Computed values

With harmonic transition-state theory on r2SCAN+rVV10//rev-vdW-DF2, we obtain for the reaction SiBr* + H* → HBr* + Si* on Si-terminated C54-TiSi2(111) (remark: the same calculation in rev-vdW-DF2 missed its lab check on barriers; the surface itself rearranges; only an estimate, as no saddle converged) a lg(k_rev/s⁻¹) at 300 °C, site-normalised, unit coverages of 8.9.

Calculations on the Si-O bond-breaking reaction between H2O and Si(CH₃)₃-OCH₂CH₃ in liquid water (in neat water with 3 additional explicit waters, direct route without adduct formation) with DLPNO-CCSD(T)/CBS//B3LYP-D4 plus ωB97M-V/SMD solvation (remark: this method missed its lab check) yield a G_rel of the reactant complex (RC) at 25 °C, with the infinitely separated reactants set to zero of 22.1 kJ/mol, a Gibbs energy at 25 °C of the activated complex (forming Si···O, breaking Si···O, transfer of 4 H) minus that of the isolated reactants of 160.0 kJ/mol and a ΔG of the product complex vs. separated reactants (25 °C) of 17.0 kJ/mol.

Calculations on ZnO (P63mc) with Ti on 6.25% of the Zn sites (2.6×10²¹ cm⁻³) (periodic array of neutral dopants, at the undoped r2SCAN lattice, no spin-orbit coupling) with r2SCAN meta-GGA (remark: the same calculation in HSE06 missed its lab check) yield a calculated shift in band-gap energy when the undoped host is given as many electrons, balanced by a uniform positive background charge of -0.057 eV, an absorption-edge blueshift for the pristine host with as many added electrons and a uniform compensating background of 1.958 eV, a m*_e,opt of the undoped host at matched carrier density with jellium compensation of 0.583 m_e and an unscreened plasma energy E_p of the undoped host with an equal conduction-electron density on a uniform positive background of 2.50 eV.

With rev-vdW-DF2//r2SCAN+rVV10, we obtain for the reaction AsH3(g) + CH3* → AsH2* + CH4(g) (exchange with a surface group; the molecule's H atom bonds to the surface group's C atom, and the rest of the molecule stays on the surface) at a surface Al atom on otherwise adsorbate-free AlAs(110) surface (neighbouring As capped by H, 1.36 nm² simulation cell) (remark: not checked against measurements; the barrier may be largely the molecule's release from another site) an E_a from the adsorbed state of 1.59 eV, an E_TS − E(separated reactants) of 0.83 eV and an E_a,rev (from adsorbed products) of 1.45 eV.

With dielectric-dependent range-separated hybrid r2SCAN, we obtain for Ga-site Ge in free-standing GaTe single layer (remark: such values missed their lab check) a charge-state transition level (+1/0) referenced to the VBM of 1.63 eV, a charge-state transition level (+1/0) under the CBM of 1.21 eV, a vacuum-aligned ε(+1/0) of -4.46 eV, a charge-state transition level (0/−1) referenced to the VBM of 2.16 eV, a charge-state transition level (0/−1) under the CBM of 0.68 eV and a vacuum-aligned ε(0/-1) of -3.93 eV.

Calculations on a substrate-free layer, 0.39 nm thick, parallel to the (100) plane of Ir [Fm-3m] (2 monolayers) with PBEsol on rescaled r2SCAN geometries (remark: the relaxation wasn't fully converged; functionals differ widely on its moments) yield a Fermi-level DOS per atom of 2.13 states/(eV atom).

With r2SCAN+rVV10, we obtain for the (010) surface of brookite (Pbca) TiO2 (long axis a, with water at a chemical potential of -1.5 eV from a free molecule's energy at 0 K, lowest termination found) (remark: not checked against measurements) a surface energy of 1.28 J/m² and a water coverage of 0 H2O per nm².

Calculations on polar orthorhombic HfO₂ (space group Pca2_1) with 6.25% of the cations replaced by Y and 3.12% of the anions replaced by F (σ = 0, single SQS configuration, Hf₃₀Y₂O₆₂F₂) with DFT-LDA (remark: not checked against measurements) yield an ε_∞ (mean) of 5.04.

With HSE06 (relaxed in HSE06), we obtain for hydrogen interstitial defect in a-In-Ga-O, In/Ga = 1/1 (180-atom cell, configuration 7, Fermi energy at the conduction band edge, ½H₂ reference) (remark: a learned potential made the glass; the activation energy is too high, to judge by measurements) a formation plus migration energy for long-range diffusion, from the lowest-energy site, charge state +1 of 0.38 eV.

Calculations on the reaction Si-H* + MoCp2H2 → Si-MoH2(C5H5)* + CpH (MoCp2H2 = bis(cyclopentadienyl)dihydridomolybdenum) on Si(100) (2×1) reconstructed surface with every dimer atom capped by one H (cell footprint 1.18 nm²) with rev-vdW-DF2//r2SCAN+rVV10 (remark: not checked against measurements) yield a reaction energy with the products still adsorbed, referenced to the separated reactants of 0.61 eV, a reaction energy from the separated reactants to the separated products of 1.87 eV, a net reaction energy with reactants and products at infinite separation and the surface annealed of 0.72 eV and an energy of desorption of the volatile product of 1.26 eV.

With optB88-vdW//r2SCAN+rVV10, we obtain for the reaction O-H* + Ru(EtCp)2 → O-Ru(EtCp)* + EtCpH (Ru(EtCp)2 = bis(ethylcyclopentadienyl)ruthenium) at a full inhibitor layer of acetic acid (bound by AcOH + OH* → C2H3O2* + H2O; 5.4 per nm²) on amorphous Al2O3 with 7.2 OH per nm² (1.11 nm² cell) (remark: not checked against measurements; from a constrained structure, not a true saddle; one patch of a glass that a learned potential made; the reference layer relaxed to a lower form; the slab has a lower form) an energy of the transition state with respect to the separated reactants of 4.99 eV and an increase in TS energy caused by the inhibitor, relative to the uninhibited surface, each at its best site of 4.45 eV.

With LAK + Boltzmann transport with a constant mean free path, we obtain for CsRh₂As₂ (cesium rhodium arsenide) [I4/mmm] (r²SCAN geometry) (remark: the same calculation in r2SCAN missed its lab check; so anisotropic that a polycrystal's value can lie far from the mean) an ordinary Hall effect (OHE) coefficient in a weak a-axis magnetic field at 295 K (negative for electrons) of -8.22 ×10⁻¹⁰ m³/C, an ordinary Hall coefficient R_0 in the low-field limit (T = 295 K, H ∥ c, negative for electrons) of -9.02 ×10⁻¹⁰ m³/C and an ordinary Hall coefficient R_0 in the weak-field limit at 295 K, averaged over directions (negative for electron-like carriers) of -8.49 ×10⁻¹⁰ m³/C.

With DFT (PBEsol), we obtain for tetragonal (P42/nmc) ZrO2 with Si on 6.25% of the cation sites (clamped to the polar phase's (111) plane at -2% biaxial strain, in its own lowest orientation, one quasi-random Zr30Si2O64 cell) (remark: the same calculation in r2SCAN+rVV10 missed its lab check; functionals disagree widely) a mean static relative permittivity at constant strain of 215.7, an out-of-plane static dielectric constant (constant strain, fourfold axis ~55° from the surface normal) of 362.2, a smallest principal component of the clamped static dielectric tensor of 20.8, an intermediate principal low-frequency dielectric constant at constant strain, ionic plus electronic of 40.2 and an ε_max^S (static, largest principal value) of 585.9.

Calculations on the reaction HfCp(NMe2)3 → C11H22HfN3* + H* (by C-H scission; HfCp(NMe2)3 = (cyclopentadienyl)tris(dimethylamido)hafnium) at a full inhibitor layer of 2,2,6,6-tetramethyl-3,5-heptanedione (enol) (bound by Hthd → C11H19O2* + ½ H2; 1.9 per nm²), less one molecule per cell, on Ru(0001) (clean surface) (A = 1.57 nm², P = 10 Pa) with transition-state theory on optB88-vdW//r2SCAN+rVV10 (remark: not checked against measurements; assumes that the H is carried off; the inhibitors move aside, over an unknown barrier; with estimated vibrations) yield a common logarithm of the net per-site reaction rate in s⁻¹ at 150 °C, competition from other reactions ignored of 3.7, a common logarithm of the net per-site reaction rate in s⁻¹ at 250 °C, competition from other reactions ignored of 4.1 and a common logarithm of the net per-site reaction rate in s⁻¹ at 350 °C, competition from other reactions ignored of 3.9.

With DFT-LDA, we obtain for rutile TiO2 with 1 Si for Ti in 8 formula units ((101) film clamped to the lattice of IrO2, space group P-1, the ideal rutile cell's axes) (remark: the same calculation in PBEsol on the r2SCAN+rVV10 structure missed its lab check) an optical relative permittivity parallel to a of 6.89, an electronic dielectric constant ε_∞ along b of 6.70 and an optical dielectric constant along the c axis of 8.10.

Calculations on wurtzite GaN with As on 8.33% of the anion sites (stress-free, Ga48N44As4 cell, single domain) with DFT (PBEsol) (remark: the same calculation in r2SCAN+rVV10 missed its lab check) yield a 33 component of the piezoelectric strain tensor d of 2.8 pm/V, a 31 component of the piezoelectric strain tensor d of -1.3 pm/V, a 15 component of the piezoelectric strain tensor d of -2.8 pm/V and a d33,f (clamped film, along c) of 2.15 pm/V.

With transition-state theory on rev-vdW-DF2//r2SCAN+rVV10, we obtain for the reaction O-H* + MoCl5 → O-MoCl4* + HCl on β-Si3N4(0001) with 6.0 OH and 6.0 NH per nm² (1.50 nm² cell, gas at 10 Pa) (remark: this method missed its lab check on sticking probabilities; a higher saddle may lie on the way; the slab has a lower form) a lg of the reactive collision probability at the surface at 250 °C of -6.5.

Calculations on the gas-phase dissociative electron attachment e⁻ + SiF3(NHMe) → SiF2(NHMe)⁻ + F with r2SCAN-D4//ωB97X-D3(BJ) (remark: not checked against measurements) yield a thermodynamic threshold energy at 0 K of 5.34 eV.

With r2SCAN ΔSCF on r2SCAN+rVV10 geometries, we obtain for a C atom (bonded to 2 H and O, and to Si of the surface) of intact adsorbed HCHO on clean CoSi₂(111) surface with Si–Co–Si trilayer termination (adsorbate coverage of 0.91 per nm²) (remark: its lab check passed, but had no case like this) a C 1s binding energy (referenced to the Fermi level, calibrated to one measured line) of 284.99 eV.

Calculations on a Ga atom (bonded to 4 O; 3.66 Å from the defect) at an O vacancy holding one H (charge +1; as H on metal; the missing O was bonded to 1 In, 1 Ga and 1 Zn; nearest metals Zn at 1.7 Å, In at 2.1 Å, Ga at 2.5 Å, Ga at 3.0 Å and Zn at 3.6 Å) in amorphous multicomponent oxide with In, Ga and Zn cations in a mole ratio of 2:1:1 with r2SCAN meta-GGA (remark: not checked against measurements; a learned potential made the glass; includes a lasting rearrangement of the glass; without the cell's charged background, about 0.2 eV higher per unit of positive charge; with the core hole its sign may differ) yield an initial-state ΔBE(Ga 1s) vs. the Ga mean in the defect-free film of 0.38 eV and an initial-state gallium 1s core-electron binding energy minus that of the same atom without the defect of 0.16 eV.

With r2SCAN meta-GGA, we obtain for a silicon–copper defect pair (Si_Hf–Cuᵢ) in m-HfO₂ (charge -1, C1 symmetry, local vibrational mode: the 2nd highest of 2, mainly a stretch of O-Si) (remark: its lab check passed, but had no case like this; may lie within the host's longitudinal optical band) a ²⁸Si→³⁰Si isotope shift of the harmonic frequency for the defect's Si atom of -4.9 cm-1.

Calculations on the gas-phase reaction Ru(chd)(CO)2 + Si(OH)3(Si(OH)3) → Ru(Si(OH)3)2(chd)(CO)2 (second reactant: a molecular model of an oxygen vacancy, which is an Si-Si bond; surface modeled: silica; chd: 1,3-cyclohexadiene) with ωB97X-D3(BJ) yield a charge on the ruthenium centre in the product by Hirshfeld partitioning of 0.22 e.

With r2SCAN+rVV10, we obtain for acetic acid adsorbed on amorphous SiO2 with 4.1 Si-CH3 per nm² (coverage 0.69 per nm², reacted: C3H7O2 (with CH3 from the surface, on Si)) (remark: not checked against measurements; one small patch, and a learned potential made the glass; other products may be lower) a ΔE_ads, reactive, from the gas phase (exothermic < 0) of -1.11 eV.

Calculations on Si migration by the interstitial mechanism in Nb [Im-3m] with optB86b-vdW on r2SCAN geometries (remark: not checked against measurements) yield a formation energy of the highest transition state for Si migration, referenced to bulk Si of 1.99 eV.